MgTaAl2(102) surface (P4/mmm); r2SCAN meta-GGA; surface energy: 1.20 J m-2
Sr2ZnN2 (I4/mmm); r2SCAN+rVV10; density: 4.76 g/cc; energy above the lowest-energy combination of other phases: -146 meV atom⁻¹; atomization energy per atom: 3.80 eV per atom
SnCN2 (Cm); r2SCAN+rVV10; density: 3.60 g/cc; atomization energy per atom: 5.00 eV per atom
ordered Hg0.25Zn0.75Te (P-43m); r2SCAN+rVV10; net spin moment: 0.00 μB per atom
Zr5PtSb3 (P63/mcm); r2SCAN meta-GGA; bulk elastic modulus: 128 GPa
Nb8O (Fmmm), (110) surface; r2SCAN meta-GGA; work function Φ: 4.44 eV
Zn26PtO27(110) surface (I4/mmm); r2SCAN meta-GGA; surface energy: 0.86 J m-2
CsBa4Sr2TiRu4O18 (P-3m1); r2SCAN+rVV10; density: 5.81 g/cc; energy above the lowest-energy combination of other phases: 47 meV atom⁻¹; atomization energy per atom: 5.55 eV per atom; total DOS at the Fermi energy: 0.10 per eV per atom
ordered In1.5Ga0.5O3 (Ia-3); HSE06 hybrid DFT; theoretical energy gap: 2.80 eV
strontium dinitrate (P21/c); HSE06 hybrid DFT; theoretical energy gap: 5.54 eV
Ca2ZnGaAsO3 (P4/nmm); r2SCAN meta-GGA; atomic volume: 14.4 Å³/atom
CsTa2Se4 (Pmmn); r2SCAN meta-GGA; net spin moment: 0.00 μB per atom
Y3GaO6(110) surface (Cmc21); r2SCAN meta-GGA (remark: on (110), next to O and Y); r2SCAN activation energy for H2 dissociation from the gas phase: 0.39 eV; kinetic barrier to dissociation of surface-bound H2 with the r2SCAN meta-GGA: 0.53 eV; transition-state energy ETS for dissociative adsorption of H2 (r²SCAN): 0.39 eV; r²SCAN co-adsorption energy of adjacent H2 fragments: -0.05 eV
Ag2HgGeTe2S2 (C2); r2SCAN+rVV10; density: 6.34 g/cc; energy above the lowest-energy combination of other phases: 47 meV atom⁻¹; atomization energy per atom: 2.96 eV per atom
Sc2ZrRe5(01-11) surface (R-3m); r2SCAN meta-GGA; surface energy: 2.84 J m-2
Rh5Ge3 (P-3m1); r2SCAN meta-GGA; density: 10.14 g/cc; energy above the lowest-energy combination of other phases: 72 meV atom⁻¹; atomization energy per atom: 5.28 eV per atom; total DOS at the Fermi energy: 0.54 per eV per atom [experiment: Rh5Ge3 (Pbam): density = 10.6 g/cm³ (experimental, not X-ray)]
ordered CsMg4Sb0.5As2.5 (P4/mmm); r2SCAN meta-GGA; bulk elastic modulus: 28 GPa
Nd2MgSiO6 (R-3); HSE06 hybrid DFT (remark: 4f levels left out); theoretical energy gap: 5.84 eV
beryllium monoxide (Fm-3m); r2SCAN meta-GGA; hole self-trapping energy: 0.80 eV; position of the hole polaron level relative to the valence band edge: 2.32 eV; depth of the self-trapped hole level on O: 2.32 eV
Mg2CoNiIr2 (Cmcm); r2SCAN meta-GGA; largest local moment: 1.93 μB; magnetisation μ0M: 0.00 T; modulus of the electron spin polarization P(EF): 0.00 %; lowest energy among non-FM spin configurations, referenced to FM: -34 meV per magnetic atom
hafnium molybdate (P-31c); r2SCAN meta-GGA; shear modulus: 19 GPa; Young's modulus of elasticity: 45 GPa
Sr2TaVO6 (I4/m); r2SCAN+U; bulk elastic modulus: 173 GPa
Mg3Ta8Os3Ir5Al3Sn5 (R3m); r2SCAN meta-GGA; enthalpy of formation: -0.46 eV per atom
Sn5B2O13 (P2); r2SCAN meta-GGA; atomic volume: 11.6 Å³/atom
Pt3Sn4Se4 (P1); r2SCAN+rVV10; net spin moment: 0.00 μB per atom
Au2Al3Pb (P-3m1), (0001) surface; RPBE; O adsorption energy (RPBE): 0.96 eV
Cd4SiTe6 (Cc); HSE06 hybrid DFT; theoretical minimum direct band gap: 1.11 eV
titanium digermanide (Cmcm); r2SCAN meta-GGA; theoretical energy gap: 0.00 eV [experiment: TiGe2 (Fddd): band gap = 0 eV (metallic, no gap)]
AuGaO2 (R-3m); r2SCAN meta-GGA; theoretical minimum direct band gap: 2.06 eV
Ti2FeSi2 (C2/m); r2SCAN meta-GGA; bulk elastic modulus: 149 GPa
Hf3As2 (Pnma); r2SCAN meta-GGA; enthalpy of formation: -1.02 eV per atom
CuCo3Te6 (P-31m); r2SCAN+rVV10; density: 7.92 g/cc; energy above the lowest-energy combination of other phases: 55 meV atom⁻¹; atomization energy per atom: 3.54 eV per atom; total DOS at the Fermi energy: 0.39 per eV per atom